Calculated properties

HISS predicts that a (001) film of FeCoNi (about 11 Å thick (on the ordered crystal's own axes)) has a calculated band gap of 0.00 eV.